r²SCAN gives NiNb₃ (Cmmm) (remark: metallic, and in good metals electrons carry most of the heat) a ratio of bulk to shear moduli (K/G) of 3.16, a v_l of 5.50 km s⁻¹, a transverse wave speed c_T of 2.59 km s⁻¹, a Debye-averaged speed of sound of 2.92 km s⁻¹, a θ_D of 344 K and an amorphous limit of the lattice thermal conductivity of 0.93 W m-1 K-1.